DFT-r2SCAN run on amorphous InGaZnO4 (a-InGaZnO4), O atom (bonded to 1 In, 1 Ga and 1 Zn; 3.85 Å from the defect) at an O vacancy holding two H (charge +2; as one H on metal and a hydroxyl; the missing O was bonded to 3 In and 1 Zn; nearest metals Zn at 1.7 Å, In at 2.2 Å, In at 2.3 Å, In at 2.5 Å and Zn at 3.0 Å) (remark: such values missed their lab check; a learned potential made the glass) finished: oxygen-17 quadrupolar coupling C_Q = 4.23 MHz, asymmetry ηQ of the quadrupole coupling tensor = 0.57